Simulation summary

Within r2SCAN, a neutral Se monovacancy (V_Se) (site 3 of 3) in La8P3Se5 [#166] (32-atom cell, from the pure elements) is found to have an E_f of 5.03 eV.

Within r2SCAN, a neutral Sb monovacancy (V_Sb) (next to 5 Ga and 2 Sb) in InGa3AsSb3 [#8] (32-atom cell, from the pure elements) is found to have an E_f of 0.34 eV.

Within HSE06, a neutral F monovacancy (V_F) (site 1 of 2) in PbGe2F6 [#12] (36-atom cell, from the pure elements) (remark: doubtful: it includes the strain energy of another functional's geometry) is found to have an E_f of 4.67 eV.

A neutral Si-on-Ge antisite (Si_Ge) in Zn2GeSiN4 [#6] (32-atom cell, from the pure elements) was studied in HSE06, where its E_f equals -2.29 eV.

A neutral Ba-on-Ca antisite (Ba_Ca) in Ba2SrCa [#99] (32-atom cell, from the pure elements) was studied in PBEsol, where its E_f equals -0.03 eV.

A neutral Sn monovacancy (V_Sn) in Pd12CuSn6 [#148] (38-atom cell, from the pure elements) was studied in HSE06 (remark: doubtful: it includes the strain energy of another functional's geometry), where its E_f equals 2.62 eV.

Within PBEsol, a neutral Zr vacancy (15-fold site) in Zr10MnSb5 [C2] (32-atom cell, from the pure elements) is found to have an E_f of 2.41 eV.

Within optB88-vdW, a neutral Ga vacancy (site 3 of 3) in Mg6Ga5Al [Immm] (36-atom cell, from the pure elements) (remark: doubtful: it includes the strain energy of another functional's geometry) is found to have an E_f of 0.97 eV.

Neutral interstitial As (As_i) in Ag3AsO4 (trisilver arsenate) [#2] (32-atom cell, from the pure elements) was studied in r2SCAN, where its E_f equals 1.96 eV.

Within LAK, neutral interstitial C (C_i) in Si2C (disilicon carbide) [#10] (24-atom cell, Si-rich) (remark: doubtful: it includes the strain energy of another functional's geometry) is found to have an E_f of 1.40 eV.

Within PET-OMat-S (machine-learned potential), a neutral Pt monovacancy (V_Pt) (site 1 of 5) in Pt5Ag7 [#6] (36-atom cell, Ag-rich) is found to have an E_f of 1.35 eV.

Within PET-OMAD-S (machine-learned potential), a neutral Au-on-Al antisite in Pd4Au3Al [I4/mmm] (32-atom cell, from the pure elements) is found to have an E_f of 2.28 eV.